Computed values

monoclinic CsAgS₃ in C2/c, no. 15 ((001)-plane biaxial strain: +2%) was studied in DFT (PBEsol), where its mean electron mass equals 0.46 m_e.
wurtzite CdTe in P63mc (+1.6% biaxial strain in the (10-10) plane, other dimensions held) was studied in GLLB-SC, where its mean electron mass equals 0.08 m_e. In experiments on unstrained CdTe (F-43m), the electron mass is 0.1 m_e (298 K).
CrGaB2O6 in R-3 (+0.75% uniaxial strain along [0001]) was studied in rSCAN (remark: doubtful), where its mean electron mass equals 4.39 m_e.
Within DFT (r2SCAN), Cs2KHS2O8 in C2/m is found to have a mean electron mass of 0.49 m_e.
rhombohedral Ga₄Al₃P₆As in R3m, no. 160 ((101̄0)-plane biaxial strain: +1%) was studied in DFT (PBEsol), where its mean electron mass equals 0.38 m_e.
Within MGGAC, orthorhombic RbHg₂ScTe₄ in I222, no. 23 is found to have a mean electron mass of 0.70 m_e.
orthorhombic AgC₄N₃ in Ima2, no. 46 ((010)-plane biaxial strain: +1.6%) was studied in r2SCAN+D3(BJ) (remark: doubtful), where its mean electron mass equals 3.57 m_e.
Within DFT (PBEsol), monoclinic Cu2SiS3 in Cc (+5.4% shear strain between [100] and [010]) is found to have a mean electron mass of 0.21 m_e.
monoclinic SiH₂Br₂ in C2/c, no. 15 was studied in r2SCAN+D3(BJ) (remark: doubtful), where its mean electron mass equals 0.77 m_e.
Within DFT (r2SCAN), tetragonal CsKH₂Cl₄ in I422, no. 97 is found to have a mean electron mass of 0.45 m_e.
Within hybrid DFT (HSE06), cubic Pb₂AlNbO₆ in Fm3̄m, no. 225 (cell parameters taken from Ba₂AlNbO₆) (remark: doubtful) is found to have a mean electron mass of 0.59 m_e.
Within DFT (PBEsol), monoclinic ScAg₃As₂O₈ in C2/m, no. 12 ((100)-plane biaxial strain: +1.6%) is found to have a mean electron mass of 0.36 m_e.
monoclinic InAlS₂ in C2/c, no. 15 was studied in MGGAC, where its mean electron mass equals 0.15 m_e.
Within TASK, monoclinic HfGeN₂O in Cc, no. 9 ((001)-plane biaxial strain: -1.5%) (remark: doubtful) is found to have a mean electron mass of 1.77 m_e.
Within r2SCAN+D3(BJ), orthorhombic Ga₂Te₅ in Cmc2₁, no. 36 is found to have a mean electron mass of 0.30 m_e.
Within DFT (PBEsol), monoclinic KTlO in C2/m, no. 12 (uniaxial strain ε = -1.2% along [010]) is found to have a mean electron mass of 0.38 m_e.